RbHoS2 (10-14)/ZnSe (110) heterojunction by r2SCAN+rVV10 with HSE06 band edges (remark: 4f levels left out) → valence offset (film less substrate) -0.143 eV, conduction offset (film less substrate) 0.670 eV
MgF2 (110)/BaSnO3 (110) heterojunction, fit 3 by r2SCAN+rVV10 with HSE06 band edges → valence offset (film less substrate) -2.19 eV, conduction offset (film less substrate) 4.86 eV
AlP (110)/SrIn2O4 (001) heterojunction by r2SCAN+rVV10 with HSE06 band edges → valence offset (film less substrate) 1.79 eV, conduction offset (film less substrate) 0.569 eV
Ca3BN3 (110)/rhombohedral MoS2 (0001) heterojunction by r2SCAN+rVV10 with HSE06 band edges → valence offset (film less substrate) 0.808 eV, conduction offset (film less substrate) 0.688 eV